First-principles data

With transition-state theory on optB88-vdW//r2SCAN+rVV10, we obtain for the reaction Hf(NMe2)4 → C8H23HfN4* + H* (by C-H scission; Hf(NMe2)4 = tetrakis(dimethylamido)hafnium) at a full inhibitor layer of (dimethylamino)trimethylsilane (bound by SiMe3(NMe2) → SiC5H14N* + ½ H2; 2.0 per nm²), less one molecule per cell, on Mo (110), bare (supercell area 1.54 nm², p<sub>gas</sub> = 10 Pa) (remark: not checked against measurements; assumes that the H is carried off; its electronic state is in doubt; with estimated vibrations) a base-10 logarithm of the per-site net rate in s⁻¹ at 150 °C, assuming no competing reactions of 4.1, a base-10 logarithm of the per-site net rate in s⁻¹ at 250 °C, assuming no competing reactions of 4.1 and a base-10 logarithm of the per-site net rate in s⁻¹ at 350 °C, assuming no competing reactions of 4.0.
With LC-ωPBE-D3(BJ)/SMD//B3LYP-D4 with no outer waters, we obtain for the aqueous conversion of [Sb(C4H4O6)(OH)(H2O)] (seesaw, singlet, ligand bound by 1 alcohol O and 1 carboxyl O, protonated at alcohol O and carboxyl O) to [Sb(C4H4O6)(OH)] (trigonal pyramidal, singlet, ligand bound by 1 alcohol O and 1 carboxyl O, protonated at alcohol O and carboxyl O) (balanced by liquid water; ligand, in any protonation state: L-tartrate) (remark: not checked against measurements) a standard Gibbs energy change at 25 °C of -3.7 kJ mol⁻¹.
Calculations on the band of the Si-O stretch of OH bonded to Si (mixed with the motion of the slab's own bonds; the higher in wavenumber of 2 such; one mode per cell) at the reacting site after the step O-H* + SiMe2(NMe2)2 → O-SiMe(NMe2)2* + CH4 on hydroxylated (101) face of α-cristobalite SiO<sub>2</sub> with 4.9 OH nm⁻² present as single silanols (cell area 1.6 nm²) with rev-vdW-DF2 (remark: such values missed their lab check in r2SCAN+rVV10; the product may have lower forms) yield a harmonic vibrational frequency of 929 cm⁻¹.
Calculations on an O atom (bonded to 2 In and 1 Ga; 2.67 Å from the defect) at interstitial H (charge -1; as a hydroxyl; nearest metals Zn at 2.3 Å, Ga at 2.3 Å, In at 2.5 Å, Ga at 2.8 Å and In at 2.8 Å) in amorphous InGaZnO4 (cooled at 3 K/ps) with LAK on r2SCAN geometries (remark: such values missed their lab check; a learned potential made the glass; it may ionize in a larger cell; metals trap two of the electrons, and in HSE06 such forms are almost never as stable as charge +1) yield an electric quadrupole coupling constant C_Q of the O-17 nucleus of 4.75 MHz.
Calculations on a free-standing (001) film of 8 cation layers cut from polar orthorhombic (Pca21) ZrO2 (polar axis c, 1×2 cell, with 1 × (O²⁻ added on the positive face and O²⁻ taken off on the negative face) per 53 Å² cell) with r2SCAN+rVV10 (remark: not checked against measurements) yield a layer-resolved ECoN, cation layer 7 from the positive (P+) polar surface of 6.4 and a layer-resolved ECoN, cation layer 8 from the positive (P+) polar surface of 5.1.
With scalar-relativistic r2SCAN, we obtain for a single gas-phase pair of neutral Co and In atoms (lowest electronic state found, positive when In carries the partial positive charge) an electric dipole moment at an internuclear distance of 0.7 Å of 2.25 D, an electric dipole moment at an internuclear distance of 0.8 Å of 0.61 D, an electric dipole moment at an internuclear distance of 0.9 Å of -1.39 D, an electric dipole moment at an internuclear distance of 1 Å of -1.22 D, an electric dipole moment at an internuclear distance of 1.1 Å of -1.35 D and an electric dipole moment at an internuclear distance of 1.2 Å of -0.85 D.
Calculations on an isolated pair of neutral Pd and Sn atoms (lowest electronic state found, relative to the separate atoms) with scalar-relativistic CCSD(T) (remark: not checked against measurements) yield a pair potential V(r) at r = 2.2 Å of -2.353 eV.
Calculations on the reaction Hf(NEtMe)4 → C12H31HfN4* + H* (by C-H scission; Hf(NEtMe)4 = tetrakis(ethylmethylamido)hafnium) at a full inhibitor layer of pyridine (bound by pyridine → C5H4N* + ½ H2; 4.7 per nm²) on Cu (111), bare (supercell area 1.48 nm², p<sub>gas</sub> = 10 Pa) with transition-state theory on r2SCAN+rVV10 (remark: not checked against measurements; a higher saddle may lie on the way; assumes that the H is carried off; the inhibitors move aside, over an unknown barrier; with estimated vibrations) yield a base-10 logarithm of the per-site net rate in s⁻¹ at 150 °C, assuming no competing reactions of -26.3, a base-10 logarithm of the per-site net rate in s⁻¹ at 250 °C, assuming no competing reactions of -22.1 and a base-10 logarithm of the per-site net rate in s⁻¹ at 350 °C, assuming no competing reactions of -19.2.
Calculations on substitutional beryllium on the hafnium site (Be<sub>Hf</sub>) in HfO<sub>2</sub> (space group Pca2<sub>1</sub>) (chemical potentials referenced to the elemental phases) with r2SCAN with HSE06 band edges (remark: not checked against measurements) yield a defect formation enthalpy with the Fermi energy at midgap of 5.32 eV and an energetically most favorable charge state, Fermi level halfway between VBM and CBM of -2 e.
Calculations on substitutional indium on the ruthenium site (In<sub>Ru</sub>) in B2 RuAl with PBEsol (remark: not checked against measurements) yield an isotropic elastic dipole (positive for lattice expansion) of 10.5 eV.
Calculations on the reaction GaF(OH)(g) + e⁻ → GaF(g) + OH⁻(g) with ωB97M-V//ωB97X-D3(BJ) (remark: not checked against measurements) yield an E<sub>th</sub> (thermochemical, 0 K) of 0.10 eV.
With scalar-relativistic CCSD(T), we obtain for a single gas-phase pair of neutral Al and As atoms (lowest electronic state found, relative to the separated-atom limit) (remark: not checked against measurements) a pair potential V(r) at r = 1.8 Å of 0.499 eV, a pair potential V(r) at r = 2 Å of -1.040 eV and a pair potential V(r) at r = 2.2 Å of -1.741 eV.
With RPBE//rev-vdW-DF2, we obtain for Ir(hfac)(CO)2 adsorbed on Ir(211) (hfac: hexafluoroacetylacetonate) (remark: the same calculation in rev-vdW-DF2 missed its lab check on binding energies; some starts fell apart, so it may be short-lived) a harmonic Gibbs free energy of adsorption at 10 Pa and 200 °C of -0.27 eV, a harmonic Gibbs free energy of adsorption at 10 Pa and 300 °C of 0.03 eV and a harmonic Gibbs free energy of adsorption at 10 Pa and 400 °C of 0.32 eV.
Calculations on an O atom (bonded to 1 In and 2 Ga; 3.39 Å from the defect) at an O vacancy (charge 0; the missing O was bonded to 3 In and 1 Zn; nearest metals In at 1.9 Å, In at 2.0 Å, In at 2.4 Å, Zn at 2.7 Å and Ga at 3.6 Å) in amorphous In-Ga-Zn oxide (In:Ga:Zn = 4:1:1) with r2SCAN (remark: not checked against measurements; a learned potential made the glass; it may ionize in a larger cell; with the core hole its sign may differ) yield an initial-state ΔBE(O 1s) vs. the O mean in the defect-free film of -0.34 eV and an initial-state O 1s core-level binding energy shift relative to the same atom in the defect-free structure of -0.01 eV.
With HSE06 on r2SCAN geometries, we obtain for Bi dopant on the Ge lattice site at the Shockley partial with 30° between its line and Burgers vector in Ge (space group Fd-3m) (Burgers vector 1/6⟨112⟩, line along ⟨110⟩, glide plane (111), core structure: glide set, with its core atoms paired along the line, one defect per 16.1 Å of line) (remark: not checked against measurements; an electronic state is unsure) a lowest-formation-energy charge state in the dislocation core, E<sub>F</sub> at midgap of 1 e, a most stable charge state in the bulk with the Fermi level at mid-gap of 1 e and a charge transition level ε(+1/0) at the dislocation core, relative to the bulk VBM of 0.49 eV.
Calculations on an O atom (neighbours Ga at 1.84 Å (which has 4 O), Ga at 1.93 Å (5 O), Zn at 2.04 Å (5 O)) in non-crystalline In–Ga–Zn oxide with [In]:[Ga]:[Zn] = 1:3:2 (quenched sample no. 1, free of defects, convolved with a 1 eV broadening function, energies calibrated on the observed peak of ZnO) with r2SCAN with half a core hole (remark: such values missed their lab check; a learned potential made the glass) yield an O K-edge XANES onset energy at σ = 0.25 Mb of 531.94 eV, an E<sub>centroid</sub> (O K-edge XAS, 528–548 eV) of 539.23 eV, a position of the 1st of 6 absorption peaks at the O K edge of 533.9 eV, a hν at the 2nd of 6 O K-edge absorption maxima of 535.8 eV, an O K-edge XAS peak energy E<sub>peak</sub> (3rd of 6) of 537.5 eV and a position of the 4th of 6 absorption peaks at the O K edge of 539.6 eV.